DFT results

Pd4Au3Sn2 (space group C2/m), (001) surface, 8.4 Å film by r2SCAN+SOC -> N(E) within ~0.2 eV of E<sub>F</sub> 0.447 states/eV per atom